Simulation summary

formula, symmetry, case, method, remark, result, lab value
Nb3CrFe2C, Fd-3m, -, r²SCAN, -, mass density 7.95 g/cc; signed distance to the hull of all other phases (positive above) 61 meV/atom; cohesion energy 5.88 eV/atom; D(EF) 0.49 per eV per atom, -
MnAl3Ge, Imm2, -, r²SCAN, -, mass density 4.21 g/cc; signed distance to the hull of all other phases (positive above) 87 meV/atom; cohesion energy 3.67 eV/atom; D(EF) 0.34 per eV per atom, -
BaCa2O3, P2/m, -, r²SCAN, -, net magnetization 0.00 μ_B/atom, -
Pr8Ru4O19, P-4, -, r²SCAN, -, K0 129 GPa, -
BaCrRuH6, Cc, -, r²SCAN, -, volume 11.4 Å³/atom, -
calcite-type AlBO3, R-3c, compare: mixture, LDA against the same mixture relaxed again, -, ΔE_LDA vs. competing-phase mixture -17 meV/atom, -
MoFe3Al6Si2, R-3m, -, r²SCAN, -, maximum local magnetic moment 1.64 Bohr magnetons; saturation magnetisation μ_0M_s 0.00 T; abs((N_↑ − N_↓)/(N_↑ + N_↓)) at EF 0.00 %; E(lowest non-FM order) − E(FM) -87 meV per magnetic atom, -
calcium carbonate (CaCO3), P-1, -, r²SCAN, -, ε_elec from r2SCAN 2.68, "CaCO3 (calcite, R-3c): electronic permittivity = 2.182 (along c, extrapolated from visible refractive index, refractive index dispersion)"
CrSn, R3, (10-11) facet, r²SCAN, -, surface energy 0.64 J/m², -
Co2IrAl4, P4/mmm, -, r²SCAN, -, ΔHf -0.58 eV/atom, -
MoO, P-3m1, no spin, r²SCAN, -, ΔHf -1.37 eV/atom, -
SrSiN2, Cmce, -, SCAN, -, net magnetization 0.00 μ_B/atom, -
LiCuMnGeO4, I-4, -, r2SCAN+U, the magnetic order is undecided, maximum local magnetic moment 4.06 Bohr magnetons; saturation magnetisation μ_0M_s 0.00 T; E(lowest non-FM order) − E(FM) 0.0 meV per magnetic atom, -
Mg2Ga2O5, C2/m, -, r²SCAN, -, computed minimum direct energy gap 2.96 eV, -
antifluorite disodium selenide, Fm-3m, -, diffusion Monte Carlo on cohesion (with LDA's fixed nodes), -, cohesive energy E_coh from diffusion quantum Monte Carlo 2.89 eV/atom, cohesive energy = 2.72 eV per atom (heats of formation)
Y5ScFe12Os6B12, R-3m, -, r²SCAN, -, maximum local magnetic moment 2.19 Bohr magnetons; saturation magnetisation μ_0M_s 0.00 T; abs((N_↑ − N_↓)/(N_↑ + N_↓)) at EF 0.00 %; E(lowest non-FM order) − E(FM) -33 meV per magnetic atom, -
ScCrTe2, P-3m1, -, r²SCAN, -, mass density 5.81 g/cc; signed distance to the hull of all other phases (positive above) 98 meV/atom; cohesion energy 3.92 eV/atom; D(EF) 0.30 per eV per atom, -
lithium superoxide (LiO2), Pbca, -, r2SCAN+rVV10, -, mass density 2.32 g/cc; signed distance to the hull of all other phases (positive above) 72 meV/atom; cohesion energy 3.41 eV/atom; D(EF) 0.11 per eV per atom, -
Pd3Au5, P-6m2, -, r²SCAN, -, G 37 GPa; modulus of elasticity in tension 104 GPa, -
RhHfO2(BO3), Cc, -, r²SCAN, -, mass density 7.83 g/cc; signed distance to the hull of all other phases (positive above) 84 meV/atom; cohesion energy 6.46 eV/atom, -
AuO2, P21/c, -, r²SCAN, -, mass density 11.26 g/cc; cohesion energy 2.90 eV/atom; D(EF) 0.353 per eV per atom, -
MnTi2Se6, P-31m, -, rev-vdW-DF2, -, ΔHf -0.91 eV/atom, -
Mg5Ni2O8, P-3m1, -, r²SCAN, -, mass density 4.03 g/cc; signed distance to the hull of all other phases (positive above) 135 meV/atom; cohesion energy 4.94 eV/atom, -
Rb6Hg3PbSn2, Cmcm, -, r2SCAN+rVV10, -, net magnetization 0.00 μ_B/atom, -
Ti3WN4, Pm-3m, -, r²SCAN, -, volume 9.6 Å³/atom, -
titanium(IV) oxide (TiO2), P42/nmc, -, r²SCAN, -, ΔHf -3.17 eV/atom, TiO2 (phase not stated): formation enthalpy = -945.4 kJ/mol
HfNi4As4, P21/m, -, r2SCAN+rVV10, -, ΔHf -0.41 eV/atom, -
Zn3Sb2P4, Pna21, -, r2SCAN+rVV10, -, mass density 4.51 g/cc; signed distance to the hull of all other phases (positive above) 58 meV/atom; cohesion energy 2.93 eV/atom, -
Mg2WFe, P4/nmm, -, r²SCAN, -, maximum local magnetic moment 2.86 Bohr magnetons; saturation magnetisation μ_0M_s 0.00 T; abs((N_↑ − N_↓)/(N_↑ + N_↓)) at EF 0.00 %; E(lowest non-FM order) − E(FM) -14 meV per magnetic atom, -
CoSn2Si2, P-3m1, -, r²SCAN, -, mass density 5.21 g/cc; signed distance to the hull of all other phases (positive above) 263 meV/atom; cohesion energy 4.09 eV/atom; D(EF) 0.40 per eV per atom, -
ordered InTe0.5Se2.5, P1, -, r2SCAN+rVV10, -, mass density 5.24 g/cc; signed distance to the hull of all other phases (positive above) 28 meV/atom; cohesion energy 3.06 eV/atom, -
Zr8TaN9, I4/mmm, (110) facet, r²SCAN, -, surface energy 1.48 J/m², -